r2SCAN predicts that an O atom (bonded to 3 In; 3.30 Å from the defect) at an O vacancy (charge +2; the missing O was bonded to 2 In and 1 Ga; nearest metals In at 2.3 Å, In at 2.4 Å, Ga at 3.3 Å, In at 3.4 Å and In at 3.6 Å) in amorphous In-Ga oxide (In:Ga = 1:1) (remark: such values missed their lab check; a learned potential made the glass) has a ¹⁷O quadrupolar coupling constant C_Q of 5.70 MHz and a η (EFG) of 0.58.
r2SCAN predicts that an O atom (bonded to 2 In and 2 Ga at 1.87 to 2.50 Å) in amorphous In-Ga-Zn-O (In:Ga:Zn = 1:4:1) (no defects, quench #8) (remark: such values missed their lab check; a learned potential made the glass) has a ¹⁷O quadrupolar coupling constant C_Q of 3.99 MHz and a η (EFG) of 0.19.
LAK on r2SCAN geometries gives an O atom (bonded to 2 Ga and 1 Zn; 2.58 Å from the defect) at an O vacancy (charge +2; the missing O was bonded to 2 Ga and 1 Zn; nearest metals Zn at 1.8 Å, Ga at 2.1 Å, Ga at 2.6 Å, Zn at 3.0 Å and Ga at 3.3 Å) in amorphous gallium zinc oxide with an atomic Ga:Zn ratio of 2:1 (remark: such values missed their lab check; a learned potential made the glass) a ¹⁷O quadrupolar coupling constant C_Q of 6.00 MHz.
LAK on r2SCAN geometries gives an O atom (bonded to 1 In and 2 Ga; 2.10 Å from the defect) at interstitial H (charge +1; as a hydroxyl; nearest metals Zn at 2.3 Å, Ga at 2.6 Å, In at 2.6 Å, In at 2.7 Å and Ga at 2.9 Å) in amorphous In-Ga-Zn-O (In:Ga:Zn = 2:3:1) (remark: such values missed their lab check; a learned potential made the glass) a ¹⁷O quadrupolar coupling constant C_Q of 5.32 MHz.
r2SCAN predicts that an O atom (bonded to 3 In and 1 Zn at 2.03 to 2.34 Å) in amorphous In-Ga-Zn-O (In:Ga:Zn = 5:1:6) (no defects, quench #5) (remark: such values missed their lab check; a learned potential made the glass) has a ¹⁷O quadrupolar coupling constant C_Q of -3.32 MHz and a η (EFG) of 0.24.
LAK on r2SCAN geometries gives an O atom (bonded to 1 In and 2 Ga; 3.28 Å from the defect) at an O vacancy holding one H (charge -1; as H on metal; the missing O was bonded to 2 In, 1 Ga and 1 Zn; nearest metals Zn at 2.0 Å, Ga at 2.1 Å, In at 2.3 Å, In at 2.5 Å and In at 3.2 Å) in amorphous In-Ga-Zn-O (In:Ga:Zn = 3:1:1) (remark: such values missed their lab check; a learned potential made the glass; it may ionize in a larger cell; metals trap two of the electrons, and in HSE06 such forms are almost never as stable as charge +1) a ¹⁷O quadrupolar coupling constant C_Q of 4.88 MHz.
r2SCAN gives an O atom (bonded to 3 Ga; 2.66 Å from the defect) at an O vacancy holding two H (charge +2; as one H on metal and a hydroxyl; the missing O was bonded to 2 Ga and 1 Zn; nearest metals Ga at 1.8 Å, Ga at 2.1 Å, Zn at 2.5 Å, Ga at 2.9 Å and Ga at 3.1 Å) in amorphous Ga-Zn oxide (Ga:Zn = 5:1) (remark: such values missed their lab check; a learned potential made the glass) a ¹⁷O quadrupolar coupling constant C_Q of 5.36 MHz and a η (EFG) of 0.30.
HSE06 on r2SCAN geometries gives an O atom (bonded to 2 Ga and 1 Zn; 2.72 Å from the defect) at interstitial H (charge +1; as a hydroxyl; nearest metals Zn at 2.4 Å, Ga at 2.4 Å, In at 2.6 Å, In at 2.6 Å and In at 2.7 Å) in amorphous In-Ga-Zn-O (In:Ga:Zn = 1:2:1) (remark: such values missed their lab check; a learned potential made the glass) a ¹⁷O quadrupolar coupling constant C_Q of 4.76 MHz.